Calculated properties

- Ru substituting for Ni at the Σ7 (321)[-111] symmetric tilt grain boundary in CsCl-type NiAl, Ni substitutional site, 3.5 Å off the boundary plane, 1 solute/0.92 nm²: r²SCAN (remark: not checked against measurements) solute segregation energy, referenced to a substitutional site in bulk NiAl (negative values favour segregation) -0.03 eV